Calculated properties

Formula & Space group & Case & Theory & Remark & Result \\
\hline
TaSr$_2$TlO$_6$ & P2$_1$/c, No. 14 & - & r2SCAN meta-GGA & - & magnetic moment 0.00 μB per atom \\
Pt$_2$Ho$_3$ & R$\bar{3}$, No. 148 & face: (0 0 1), rich: Ho & r2SCAN meta-GGA & - & surface energy of the lowest termination of (001) where Ho is richest 1.03 J/m² \\
Co$_5$FeSc$_2$Si$_2$ & P4/mbm, No. 127 & - & r2SCAN meta-GGA & - & formation energy -0.40 eV per atom \\
Ga$_2$BaSe$_4$ & Cccm, No. 66 & - & r2SCAN meta-GGA & - & magnetic moment 0.00 μB per atom \\
Hf$_3$GeB$_4$ & P$\bar{6}$m2, No. 187 & - & DFT (PBEsol) & - & volume 11.9 Å³ per atom \\
Pt$_5$Mg$_3$B (21$\bar{3}$0) & P$\bar{6}$2m, No. 189 & - & r2SCAN meta-GGA & - & surface energy 1.55 J/m² \\
Mg$_3$CaLiN$_3$ & R3m, No. 160 & - & r2SCAN+U ΔSCF, scaled to measurement & - & estimated energy of Ce³⁺'s lowest 4f-5d absorption 1.85 eV \\
InRbO$_2$ (10$\bar{1}$1) & R$\bar{3}$m, No. 166 & - & r2SCAN meta-GGA & - & surface energy 0.60 J/m² \\
TiNbO$_7$P & Pc, No. 7 & - & r2SCAN meta-GGA & - & density 4.13 g/cm³; energy above competing phases 44 meV/atom; cohesive energy 6.28 eV/atom \\
Sn$_2$Rb$_2$O$_3$ & R$\bar{3}$m, No. 166 & - & HSE06 hybrid DFT & - & calculated band gap 1.64 eV \\
SnTi$_3$ (210) & Fm$\bar{3}$m, No. 225 & - & r2SCAN meta-GGA & - & work function 3.68 eV \\
thorium(IV) sulfide (10$\bar{1}$2) & P6$_3$/mmc, No. 194 & - & r2SCAN+rVV10 & perhaps lowered by a distortion & surface energy 0.21 J/m² \\
BSBr (010) & Pca2$_1$, No. 29 & - & r2SCAN+rVV10 & - & ionization energy 6.74 eV \\
Nb5Bi2Te2 & Pmna & - & r2SCAN+rVV10 & - & formation energy -0.21 eV per atom \\
Ti2GaGe2Sb & Cmcm & - & r2SCAN meta-GGA & - & volume 17.4 Å³ per atom \\
Mn$_3$Hg$_2$O$_8$ & C2/m, No. 12 & - & r2SCAN+U & - & shear modulus 38 GPa; Young's modulus 104 GPa \\